Calculated properties

1. Sr3Ag2Au3 (space group Cmcm): r2SCAN meta-GGA reflectance trough wavelength 690 nm, dip reflectivity R_dip 56 %